## Tl solute in Cu under −1.5 GPa at T = 237 °C
PBEsol energies in the five-frequency model results
remark: positive pressure is hydrostatic tension
Q (impurity diffusion): 1.84 eV